First-principles data

(110) LaCu$_{2}$F$_{6}$ surface (space group C2/m), 3.7 Å film / r2SCAN+D4 / IP: 4.9 eV
(100) AlB$_{2}$PAs$_{2}$ surface (space group Imm2), 3.5 Å film / DFT-LDA / computed band-gap energy: 1.5 eV
TiRu$_{4}$Al$_{3}$ (space group I4/mmm), substitutional platinum on the ruthenium site (Pt$_{\mathrm{Ru}}$), 1 in 16 / DFT (PBEsol) / electronic density of states near the Fermi level (within about 0.4 eV): 0.623 states/eV per atom
FeCoNi3 (space group I4mm), (100) surface, 3.7 Å film / r2SCAN meta-GGA / electronic density of states near the Fermi level (within about 0.2 eV): 0.880 states/eV per atom / electron spin polarization in an energy window around E$_{F}$: -68.74 % / maximum site-projected spin moment: 3.099 μ_B